DFT results

Within r2SCAN, the (010) surface of Zn2SiO4 in Pbam (4.7 Å film) is found to have an average distance from each atom to its closest neighbor of 1.813 angstrom, a distance between the top and bottom atomic planes of the slab of 2.955 angstrom and a smallest interatomic separation of 1.771 angstrom. rhombohedral In2S3 (0001) in R-3c (film thickness 11.9 Å) was studied in PBE, where its average distance from each atom to its closest neighbor equals 2.584 angstrom, its distance between the top and bottom atomic planes of the slab equals 9.131 angstrom and its smallest interatomic separation equals 2.510 angstrom. Cu3Ti-type SnCu3 (100) (film thickness 8.5 Å) was studied in PBEsol, where its average distance from each atom to its closest neighbor equals 2.607 angstrom, its distance between the top and bottom atomic planes of the slab equals 6.775 angstrom and its smallest interatomic separation equals 2.566 angstrom. Within PBE, FeB-type NiY (010) (film thickness 8.2 Å) is found to have an average distance from each atom to its closest neighbor of 2.582 angstrom, a distance between the top and bottom atomic planes of the slab of 6.058 angstrom and a smallest interatomic separation of 2.388 angstrom. antifluorite PbMg2 (111) (film thickness 12.0 Å) was studied in PBE, where its average distance from each atom to its closest neighbor equals 2.935 angstrom, its distance between the top and bottom atomic planes of the slab equals 9.386 angstrom and its smallest interatomic separation equals 2.879 angstrom. orthorhombic ordered Cd0.5Zn0.5O (010) in Pmc2_1 (film thickness 18.2 Å) was studied in PBE, where its average distance from each atom to its closest neighbor equals 2.041 angstrom, its distance between the top and bottom atomic planes of the slab equals 16.02 angstrom and its smallest interatomic separation equals 1.973 angstrom. The (0001) surface of alpha-quartz BeF2 in P3121 (5.2 Å film) was studied in r2SCAN, where its average distance from each atom to its closest neighbor equals 1.469 angstrom, its distance between the top and bottom atomic planes of the slab equals 4.218 angstrom and its smallest interatomic separation equals 1.402 angstrom. Within PBE, tetragonal PbSi2Ge3 (100) in I-4m2 (film thickness 4.1 Å) is found to have an average distance from each atom to its closest neighbor of 2.546 angstrom, a distance between the top and bottom atomic planes of the slab of 3.703 angstrom and a smallest interatomic separation of 2.391 angstrom. A (001) thin film of NiGe (~12 Å thick, outermost Ge replaced by Al) was studied in PBEsol, where its average distance from each atom to its closest neighbor equals 2.320 angstrom, its distance between the outermost atomic planes equals 9.901 angstrom and its minimum distance d_min from a substitution site to any atom in the rest of the slab equals 2.309 angstrom. α-Fe (110) (film thickness 17.7 Å) was studied in PBEsol, where its average distance from each atom to its closest neighbor equals 2.420 angstrom, its distance between the top and bottom atomic planes of the slab equals 15.83 angstrom and its smallest interatomic separation equals 2.420 angstrom. Within PBE+D3(BJ), a free-standing 2D crystal of hexagonal InS in P6_3/mmc (N = 2 layers) is found to have an average distance from each atom to its closest neighbor of 2.537 angstrom, a distance between the outermost atomic planes of 13.30 angstrom and an average layer-to-layer distance of 8.114 angstrom. Within PBE, tetragonal PVO4 (100) in I-4 (film thickness 10.5 Å) is found to have an average distance from each atom to its closest neighbor of 1.604 angstrom, a distance between the top and bottom atomic planes of the slab of 9.755 angstrom and a smallest interatomic separation of 1.466 angstrom. L10 PtCo (110) in P4/mmm (film thickness 5.6 Å) was studied in PBEsol, where its average distance from each atom to its closest neighbor equals 2.589 angstrom, its distance between the top and bottom atomic planes of the slab equals 3.727 angstrom and its smallest interatomic separation equals 2.568 angstrom. A (110) film of InSb (about 9 Å thick, with As for the outermost Sb) was studied in PBE, where its average distance from each atom to its closest neighbor equals 2.743 angstrom, its distance between the outermost atomic planes equals 7.151 angstrom and its minimum distance d_min from a substitution site to any atom in the rest of the slab equals 2.688 angstrom. Within PBEsol, a (001) thin film of ordered PtGe0.5Si0.5 (slab thickness of about 11 Å, indexed in the ordered cell, Si atoms nearest the surface replaced with Sn) is found to have an average distance from each atom to its closest neighbor of 2.464 angstrom, a distance between the outermost atomic planes of 9.999 angstrom and a minimum distance d_min from a substitution site to any atom in the rest of the slab of 2.729 angstrom. orthorhombic WV (010) in Cmmm (film thickness 8.8 Å) was studied in PBEsol, where its average distance from each atom to its closest neighbor equals 2.606 angstrom, its distance between the top and bottom atomic planes of the slab equals 6.533 angstrom and its smallest interatomic separation equals 2.585 angstrom.